Simulation summary

compound	symmetry	system	method	remark	result
amorphous Si3N4 with 4.3 NH2 and 4.3 NH per nm²	-	(cyclopentadienyl)tris(dimethylamido)hafnium adsorbed on a full inhibitor layer of 2,2,6,6-tetramethyl-3,5-heptanedione (enol) (bound by Hthd + NH2* → C11H19O2* + NH3; 1.7 per nm²), 1.16 nm² cell	optB88-vdW//r2SCAN+rVV10	not checked against measurements; one patch of a glass that a learned potential made; the slab has a lower form	E_ads of the molecule (negative = bound) -1.02 eV
the gas-phase ion-pair formation e⁻ + PtBr(CO)2 → Pt(CO)2⁺ + Br⁻ + e⁻	-	-	PBE0-D3(BJ)//ωB97X-D3(BJ)	not checked against measurements	reaction threshold energy from thermochemistry at 0 K 7.47 eV
gas-phase dissociative electron attachment e⁻ + InMe(tBu) → InMe⁻ + tBu	-	-	CCSD(T)//ωB97X-D3(BJ)	not checked against measurements	reaction threshold energy from thermochemistry at 0 K 0.53 eV
isolated neutral B–Pt diatomic system	-	lowest-energy state found, separate α and β spatial orbitals	scalar-relativistic r2SCAN	-	expectation value of the S² operator with the atoms 0.2 Å apart 3.75; expectation value of the S² operator with the atoms 0.25 Å apart 3.75; expectation value of the S² operator with the atoms 0.3 Å apart 0.76; expectation value of the S² operator with the atoms 0.35 Å apart 0.76; expectation value of the S² operator with the atoms 0.4 Å apart 0.76; expectation value of the S² operator with the atoms 0.45 Å apart 0.76
monoclinic hafnium(IV) oxide	P21/c, no. 14	Fe_Hf, spin state with total moment 5 μB for defect charge -1 and 4 μB for defect charge -2	HISS	this method missed its lab check	transition level ε(1-/2-) measured from the VBM 3.84 eV; transition level ε(1-/2-) measured down from the CBM 2.74 eV
formation of iPr-amd* and SiI3* from SiI3N(C(CH3)(NCH(CH3)2))(CH(CH3)2)* on the NiSi2(111) surface terminated by Si atoms	-	iPr-amd: N,N'-diisopropylacetamidinate	harmonic transition-state theory on r2SCAN+rVV10//rev-vdW-DF2	the same calculation in rev-vdW-DF2 missed its lab check on barriers; a lower, chelated state may have been missed	decadic logarithm of the forward rate coefficient in s⁻¹ at 200 °C -6.1; decadic logarithm of the forward rate coefficient in s⁻¹ at 300 °C -2.9; decadic logarithm of the forward rate coefficient in s⁻¹ at 400 °C -0.7
zinc-blende SiGe	-	N_Si, an ordered alloy, charge 0, spin 1/2, about Td symmetry, nucleus: N with 4 Ge at 2.11 to 2.13 Å, part of the defect, 2.11 Å from the atom with the most spin	HSE06	-	¹⁴N principal hyperfine coupling constant (smallest in magnitude) 221 MHz; ¹⁴N A-tensor eigenvalue of intermediate magnitude 221 MHz; principal ¹⁴N hyperfine coupling constant of largest magnitude 221 MHz; part of the ¹⁴N hyperfine constant a_iso due to core-electron spin polarization 6.83 MHz
gas-phase reaction Si(NHtBu)(NMe2)3 → Si(NH2)(NMe2)3 + Me2C=CH2	-	-	ωB97M(2)//PBE0-D3(BJ)	not checked against measurements	single-step enthalpy barrier at 298 K 295.6 kJ mol⁻¹
amorphous Si28B6P4O75 (BPSG, 3 B : 2 P : 14 Si)	-	one NH3 molecule, at rest in the lowest-energy site of one cell, centered 2.18 Å from the nearest atom of the pristine glass, shortest contact N–B 1.67 Å	r2SCAN+rVV10	the glass is a bond-switching model	Bader charge q_mol of the molecule 0.07 e; maximum bond length in the molecule 1.025 Å; max. atomic displ. (host atoms) 0.45 Å; glass strain energy 1.36 eV
atomic F adlayer on Ni(111)	-	0.85 nm² of surface per periodic cell	RPBE//rev-vdW-DF2	not checked against measurements	mean reaction energy per adsorbate for forming the adlayer from F2(g), at 1.2 nm⁻² -2.60 eV; mean reaction energy per adsorbate for forming the adlayer from F2(g), at 4.7 nm⁻² -2.59 eV; mean reaction energy per adsorbate for forming the adlayer from F2(g), at 7.1 nm⁻² -2.51 eV; mean reaction energy per adsorbate for forming the adlayer from F2(g), at 9.4 nm⁻² -2.43 eV; mean reaction energy per adsorbate for forming the adlayer from F2(g), at 11.8 nm⁻² -2.30 eV; mean reaction energy per adsorbate for forming the adlayer from F2(g), at 14.2 nm⁻² -2.19 eV
red copper oxide	Pn-3m, no. 224	Hf_Cu	HSE06	spin-orbit coupling matters here, and is left out; less sure for a partly filled d or f shell	transition level ε(3+/1+) measured from the VBM 0.62 eV; transition level ε(3+/1+) measured down from the CBM 1.41 eV
amorphous SiOCN with 11% H (modelled as Si40O40N18C10H14)	-	reaction Si-N + HCl → Si-Cl + H-N of one molecule with one Si-N bond, at one 1.69 Å bond picked for a low transition state, with the attacked Si bonded to 2 O and 2 N, and the leaving N to 1 H and 2 Si at angles of 117° and 135° to the bond	transition-state theory on r2SCAN+rVV10	not checked against measurements; the glass is a bond-switching model; the highest of 2 saddles; the attacked bond doesn't fully break; a higher saddle may lie on the way; no tunnelling or back reaction	log10 of the pre-exponential factor in s⁻¹ at 25 °C, including the zero-point contribution 10.2; decadic logarithm of the rate coefficient in s⁻¹ for a molecule in the site neighbouring the bond at 400 °C 5.0; reaction rate per bond at 400 °C in equilibrium with a gas reservoir at 1 bar (log10 of the value in s⁻¹) 2.3; log10 of the pre-exponential factor in s⁻¹ at 400 °C, including the zero-point contribution 11.0; decadic logarithm of the rate coefficient in s⁻¹ for a molecule in the site neighbouring the bond at 900 °C 7.7; reaction rate per bond at 900 °C in equilibrium with a gas reservoir at 1 bar (log10 of the value in s⁻¹) 3.6
elemental rhodium	Fm-3m, no. 225	self-supporting film (orientation (110), thickness 0.67 nm), 5 monolayers	RPBE on rescaled r2SCAN geometries	not checked against measurements	formation energy per atom relative to the parent bulk crystal at 0 K 0.553 eV/atom; excess energy normalized by the nominal surface area at 0 K 2.11 J/m²
bare Mo(110)	-	band of the Hf-Cl stretch of Cl bonded to Hf (one mode per cell) at the reacting site after the step HfCl4 → HfCl3* + Cl*, 1.1 nm² cell	r2SCAN+rVV10	such values missed their lab check in r2SCAN+rVV10; the product may have lower forms	harmonic normal-mode frequency 365 cm-1
W in place of one Ir atom 4.4 Å below the Al/Ir-terminated IrAl(110) surface	-	-	RPBE on rescaled rev-vdW-DF2 geometries	the same calculation in rev-vdW-DF2 missed its lab check on pure metals	energy to replace one iridium atom with tungsten using the elemental solids as reservoirs 2.96 eV
NbF5 + SiH2Cl2 → Nb(SiHCl2)F4 + HF (silylation, gas phase)	-	-	transition-state theory with Eckart tunneling on r2SCAN-D4//ωB97X-D3(BJ)	not checked against measurements	base-10 logarithm of the limiting high-pressure rate constant k∞ in cm³ molecule⁻¹ s⁻¹ at 100 °C -36.1; base-10 logarithm of the limiting high-pressure rate constant k∞ in cm³ molecule⁻¹ s⁻¹ at 200 °C -31.5; base-10 logarithm of the limiting high-pressure rate constant k∞ in cm³ molecule⁻¹ s⁻¹ at 300 °C -28.5; base-10 logarithm of the limiting high-pressure rate constant k∞ in cm³ molecule⁻¹ s⁻¹ at 400 °C -26.3
N_O in amorphous In-Ga-Zn-O (In:Ga:Zn = 2:2:1)	-	site: O, original bonds: O–Ga 1.86 Å, O–Ga 1.92 Å, O–In 2.17 Å	DD-PBE0	a learned potential made the glass; not checked against measurements, and a related check on crystals missed; a single hole may be bound too weakly; one site in one model	effective electron–electron correlation energy U 0.25 eV
the reaction CH2CH* → C2H2* + H* on N/Ti-terminated TiN(100)	-	-	rev-vdW-DF2	this method missed its lab check	activation barrier relative to the adsorbed reactant 1.61 eV
the gas-phase ligand exchange Zn(CH3)2 + Zn(C2H5)2 → Zn(C2H5)(CH3) + Zn(C2H5)(CH3)	-	-	ωB97X-D3(BJ)	-	ΔrS(298 K, 1 bar) 18.0 J/(mol K); vibrational zero-point term in ΔrH 0.1 kJ mol⁻¹
In6Au4Rb	P-6m2, no. 187	r2SCAN-relaxed structure	HSE06 + Boltzmann transport with a constant relaxation time	the same calculation in r2SCAN missed its lab check on Hall coefficients for a constant mean free path	ordinary Hall coefficient R0 at 295 K in a weak field parallel to a (negative for electron-like carriers) 1.49 ×10⁻¹⁰ m³/C; low-field ordinary Hall coefficient RH at 295 K for B ∥ c 6.44 ×10⁻¹⁰ m³/C; direction-averaged ordinary low-field Hall coefficient RH at 295 K (negative for electrons) 3.14 ×10⁻¹⁰ m³/C
corundum (aluminum(III) oxide)	-	Hf_Al–C_O pair, charge -1, C1 symmetry, local vibrational mode: the 2nd highest of 2	r²SCAN	its lab check passed, but had no case like this	harmonic isotope shift ν(¹³C) − ν(¹²C) for substitution of the defect C atom -23.1 cm-1
magnesium monoxide	Fm-3m, no. 225	tensile loading in the [111] direction, uniaxial stress state	RPBE	the same calculation in r2SCAN missed its lab check; in r2SCAN an instability sets in before the peak	theoretical tensile strength, taken at the first true-stress peak 64.0 GPa
amorphous In-Ga oxide (In:Ga = 3:1)	-	In atom (bonded to 6 O; 2.62 Å from the defect) at interstitial H (charge -1; as a hydroxyl; nearest metals In at 2.6 Å, In at 2.6 Å, In at 2.6 Å, In at 2.8 Å and In at 3.1 Å)	r²SCAN	not checked against measurements; a learned potential made the glass; it may ionize in a larger cell; metals trap two of the electrons, and in HSE06 such forms are almost never as stable as charge +1; includes a lasting rearrangement of the glass; without the cell's charged background, about 0.2 eV higher per unit of positive charge; with the core hole its sign may differ	In 1s BE shift (initial state only) vs. mean In BE of the defect-free film -0.51 eV; defect-induced initial-state shift in the In 1s binding energy of the same atom -0.30 eV
first transition state encountered when aqueous F⁻ breaks the W-O bond of WO2(OH)-OWO2OH (a cluster representing WO3)	-	3 further explicit waters, etchant at 1 mol/L, a path on which the metal first binds the new group; at this point: W-F forms and H transfer	ωB97M-V/SMD//B3LYP-D4	-	Wiberg bond index of the W–O bond to the leaving group 0.74; q_IAO(central W) 2.10 e; IAO charge q(O) of the leaving atom -0.85 e; WBI of the forming W–F bond 0.18